DFT results

| crystal | space group | system | functional | calculated electronic band gap [eV] |
|---|---|---|---|---|
| AgCuSnSe3 | Cm | +0.75% uniaxial strain along [100] | LDA | 0.00 |